hybrid DFT (HSE06) gives La2S3 (Pnma) a high-frequency dielectric constant of 6.49, a refractive index of 2.55, a double refraction of 0.035, a normal-incidence reflectivity from ε_∞ of 0.190 and a clamped-ion polarisability of 19.3 Å³ per formula unit. As measured, La2S3 (phase not stated) has a refractive index of 2.85 (at 589 nm). As measured, La2S3 (γ, Th3P4-defect structure, I-43d) has an electronic permittivity of 7.
r2SCAN+U and HSE06 gives Y3Fe5O12 garnet a high-frequency dielectric constant of 4.60, a vibrational part of the static dielectric constant of 11.3, a refractive index of 2.15, a double refraction of 0.000, a normal-incidence reflectivity from ε_∞ of 0.133 and a clamped-ion polarisability of 31.0 Å³ per formula unit. When it is measured, the electronic permittivity is 4.84 (garnet) and the refractive index is 2.22 (single crystal, at 1153 nm).
DFT (r2SCAN) predicts that MgCdS2 (I-42d) has a high-frequency dielectric constant of 4.50, a vibrational part of the static dielectric constant of 2.99, a refractive index of 2.12, a double refraction of 0.001, a normal-incidence reflectivity from ε_∞ of 0.129 and a clamped-ion polarisability of 12.3 Å³ per formula unit.
r2SCAN+U and HSE06 gives NaFe(SO4)2 (C2/m) a high-frequency dielectric constant of 2.84, a vibrational part of the static dielectric constant of 6.00, a refractive index of 1.69, a double refraction of 0.118, a normal-incidence reflectivity from ε_∞ of 0.065 and a clamped-ion polarisability of 13.4 Å³ per formula unit.
r2SCAN and r2SCAN+rVV10 gives AuCl (I41/amd) a high-frequency dielectric constant of 5.24, a vibrational part of the static dielectric constant of 0.45, a refractive index of 2.29, a double refraction of 0.016, a normal-incidence reflectivity from ε_∞ of 0.154 and a clamped-ion polarisability of 6.78 Å³ per formula unit.
hybrid DFT (HSE06) predicts that Sr4BiO(PO4)3 (P21/m) has a high-frequency dielectric constant of 2.96, a refractive index of 1.72, a double refraction of 0.031, a normal-incidence reflectivity from ε_∞ of 0.070 and a clamped-ion polarisability of 28.1 Å³ per formula unit.
hybrid DFT (HSE06) gives La3Gd5O12 (I212121) a high-frequency dielectric constant of 3.74, a refractive index of 1.93, a double refraction of 0.004, a normal-incidence reflectivity from ε_∞ of 0.101 and a clamped-ion polarisability of 38.1 Å³ per formula unit.
hybrid DFT (HSE06) gives BaRuO5 (R-3c) a high-frequency dielectric constant of 3.88, a refractive index of 1.97, a double refraction of 0.148, a normal-incidence reflectivity from ε_∞ of 0.106 and a clamped-ion polarisability of 13.5 Å³ per formula unit.
hybrid DFT (HSE06) predicts that CaBe2As2 (P-3m1) has a high-frequency dielectric constant of 8.84, a refractive index of 2.97, a double refraction of 0.085, a normal-incidence reflectivity from ε_∞ of 0.247 and a clamped-ion polarisability of 15.2 Å³ per formula unit.
hybrid DFT (HSE06) gives K3DyV2O8 (P-3m1) a high-frequency dielectric constant of 3.04, a refractive index of 1.74, a double refraction of 0.001, a normal-incidence reflectivity from ε_∞ of 0.073 and a clamped-ion polarisability of 22.0 Å³ per formula unit.
r2SCAN and r2SCAN+rVV10 gives BaB2Se4 (Cccm) a high-frequency dielectric constant of 5.24, a vibrational part of the static dielectric constant of 3.11, a refractive index of 2.29, a double refraction of 0.205, a normal-incidence reflectivity from ε_∞ of 0.154 and a clamped-ion polarisability of 23.8 Å³ per formula unit.
hybrid DFT (HSE06) gives Sc2Se2S (Immm) a high-frequency dielectric constant of 7.51, a refractive index of 2.74, a double refraction of 0.209, a normal-incidence reflectivity from ε_∞ of 0.216 and a clamped-ion polarisability of 19.0 Å³ per formula unit.
hybrid DFT (HSE06) predicts that CuC6N2H4SCl (Ima2) has a high-frequency dielectric constant of 3.85, a refractive index of 1.96, a double refraction of 0.478, a normal-incidence reflectivity from ε_∞ of 0.106 and a clamped-ion polarisability of 20.3 Å³ per formula unit.
hybrid DFT (HSE06) predicts that Cs3Cr2Cl9 (P63/mmc) has a high-frequency dielectric constant of 2.97, a refractive index of 1.72, a double refraction of 0.045, a normal-incidence reflectivity from ε_∞ of 0.071 and a clamped-ion polarisability of 37.2 Å³ per formula unit.
r2SCAN and r2SCAN+rVV10 gives BaSnSeS (P63mc) a high-frequency dielectric constant of 8.41, a vibrational part of the static dielectric constant of 12.0, a refractive index of 2.90, a double refraction of 0.373, a normal-incidence reflectivity from ε_∞ of 0.237 and a clamped-ion polarisability of 22.5 Å³ per formula unit.
DFT (r2SCAN) gives Ca2HfO4 (Pbam) a high-frequency dielectric constant of 3.74, a vibrational part of the static dielectric constant of 13.5, a refractive index of 1.93, a double refraction of 0.081, a normal-incidence reflectivity from ε_∞ of 0.101 and a clamped-ion polarisability of 10.5 Å³ per formula unit.